V₅B₂C (space group No. 140)
functional: MN15-L
density of states N(E) averaged over approximately E_F ± 0.4 eV: 0.420 states/eV per atom

RuCo₂CuAl₄ (space group No. 12)
functional: TASK
density of states N(E) averaged over approximately E_F ± 0.4 eV: 0.327 states/eV per atom

Ba4GeP (space group P4/mmm), neutral Ge vacancy, 24-atom cell
functional: r2SCAN
remark: doubtful: the average over energy may be far from the value at the Fermi level itself, and can even change the other way
density of states N(E) averaged over approximately E_F ± 0.4 eV: 0.691 states/eV per atom

Mg₃Y₃Pt₂Al (space group No. 157), La dopant on an Y site (La_Y), substitution level 1/9
functional: PBEsol
density of states N(E) averaged over approximately E_F ± 0.4 eV: 0.675 states/eV per atom